Computed values

| Crystal | Symmetry | Theory | Result |
|---|---|---|---|
| Ca2Bi2O2Se3 | C2/m | r2SCAN with spin–orbit coupling | valence spin splitting 0.00 meV; valence spin splitting coefficient α 0.00 eV Å; conduction spin splitting 0.00 meV; conduction spin splitting coefficient α 0.00 eV Å |
| Co5Pt | Cmmm | r²SCAN | calculated band gap 0.0 eV |